DFT results

With r2SCAN+rVV10//rev-vdW-DF2, we obtain for *CH3C(CH)CH3 → *CH3C(C)CH3 + *H over Ru(10-15) (remark: the same calculation in rev-vdW-DF2 missed its lab check) a transition-state energy relative to the adsorbed reactant of 0.30 eV.
With RPBE//rev-vdW-DF2, we obtain for *CH3CO → *CH2CO + *H over Rh(111) a transition-state energy relative to the adsorbed reactant of 1.00 eV.
Calculations on *MoO2(C2H5)F → *MoO2(C2H4)F + *H over Mo(110) with RPBE//rev-vdW-DF2 yield a transition-state energy relative to the adsorbed reactant of 0.72 eV.
With optB88-vdW//rev-vdW-DF2, we obtain for the reaction Si(CH3)(N(C(CH3)(NCH3))(CH3))* → SiN(C(CH3)(NCH3))(CH3)* + CH3* on Ir(111) (remark: the same calculation in rev-vdW-DF2 missed its lab check) a transition-state energy relative to the adsorbed reactant of 1.60 eV.